Computed values

rev-vdW-DF2 gives the band of the antisymmetric Si-C stretch of CH3 bonded to Si (mixed with the rock of CH3 bonded to Si; 2 modes per cell) at the reacting site after the step O-H* + SiMe3(NMe2) → O-SiMe3* + HNMe2 on saturated GaAs(110) with one Ga–OH bond per topmost Ga and one As–H bond per topmost As (1.4 nm² supercell) (remark: the product may have lower forms) an average length of the bonds undergoing the stretching vibration of 1.880 Å.